Simulation summary

| Formula | Symmetry | Method | Remark | Result |
|---|---|---|---|---|
| Ti<sub>4</sub>Eu<sub>3</sub>NaO<sub>12</sub> | Pm, no. 6 | r2SCAN | - | NN Ti–O separation 1.87 Å; NN Na–O separation 2.37 Å; NN Eu–O separation 2.43 Å |
| IrRh<sub>2</sub>Zr | P4/mmm, no. 123 | r2SCAN | metallic, and in good metals electrons carry most of the heat | Pugh ratio (K/G) 1.85; longitudinal elastic wave velocity (v<sub>l</sub>) 5.68 km/s; shear wave velocity 3.18 km/s; average acoustic velocity 3.54 km/s; Debye temperature T<sub>D</sub> 425 K; lower limit of lattice thermal conductivity 1.1 W/m·K |
| CaNi2Ga2 | I4/mmm | r2SCAN + SOC | - | m<sub>orb</sub>(Ni) for M ∥ c 0.020 μ_B; m<sub>orb</sub>(Ni) for M ∥ a 0.010 μ_B |
| ZnNi<sub>6</sub>Mo | P4/mmm, no. 123 | r2SCAN | - | free-carrier plasma frequency 2.12 eV; root mean square (RMS) electron velocity on the Fermi surface 2.98 ×10⁵ m/s; ρ<sub>0λ</sub> product 38.5 ×10⁻¹⁶ Ω m²; plasma frequency along the direction where it is lowest 2.02 eV; maximum Drude plasma frequency 2.17 eV; best-axis ρλ 37.7 ×10⁻¹⁶ Ω m² |
| SnPbKBr<sub>5</sub> | C2/c, no. 15 | r2SCAN+rVV10 | - | zz component of the Sn electric-field-gradient tensor in its principal axis system -6.91 ×10²¹ V/m²; asymmetry parameter η of the Sn EFG tensor 0.69 |
| Fe3GaAl2 | Pmmm | r2SCAN | - | slope of ln(magnetic moment) vs. ln(volume) 1.21; bulk modulus (K) 135 GPa |
| Sn<sub>3</sub>P<sub>4</sub>O<sub>14</sub> | P-1, no. 2 | r2SCAN+rVV10 | - | C<sub>44</sub> 19.9 GPa; C<sub>55</sub> 30.1 GPa; C<sub>66</sub> 42.2 GPa; C<sub>14</sub> 4.2 GPa; C<sub>15</sub> 5.9 GPa; C<sub>16</sub> -1.5 GPa |
| Sr<sub>2</sub>SbI | R-3m, no. 166 | r2SCAN+rVV10 | - | basal-plane hole effective mass 1.4 m_0; hole effective mass along the c axis 2.2 m_0 |
| Cu2CdGeTe3S | Cm | r2SCAN+rVV10 | - | incompressibility 59 GPa |
| CuMn<sub>2</sub>CrN | P-4m2, no. 115 | r2SCAN | - | ΔE<sub>f</sub> -0.32 eV per atom |
| Zr5Pt | Cm | r2SCAN | - | avg. Bader charge (Zr) 0.43 e; avg. Bader charge (Pt) -2.13 e |
| NbCo<sub>2</sub>Se<sub>3</sub> | P2<sub>1</sub>/m, no. 11 | r2SCAN+rVV10 | - | Fermi-level density of states 0.044 per eV per atom |
| Rb3Ag2O4 | Cmcm | r2SCAN | - | computed minimum direct band gap 0.92 eV |
| Ti<sub>2</sub>ZrScAs<sub>2</sub> | I4mm, no. 107 | r2SCAN | - | unsigned quadrupole coupling constant (QCC) of Zr 25.6 MHz; max. NQR freq. (Zr) 7.68 MHz; zz component of the Ti electric-field-gradient tensor in its principal axis system -2.35 ×10²¹ V/m²; asymmetry parameter η of the Ti EFG tensor 0.66; unsigned quadrupole coupling constant (QCC) of Ti 14.0 MHz; max. NQR freq. (Ti) 2.86 MHz |
| Sn<sub>2</sub>MgSc | P4/mmm, no. 123 | r2SCAN | - | free-carrier plasma frequency 6.28 eV; root mean square (RMS) electron velocity on the Fermi surface 7.89 ×10⁵ m/s; ρ<sub>0λ</sub> product 10.7 ×10⁻¹⁶ Ω m²; plasma frequency along the direction where it is lowest 5.46 eV; maximum Drude plasma frequency 6.65 eV; best-axis ρλ 9.86 ×10⁻¹⁶ Ω m² |
| NpH<sub>3</sub> (neptunium trihydride) | P6<sub>3</sub>/mmc, no. 194 | r2SCAN | - | volume 10.3 Å³ per atom |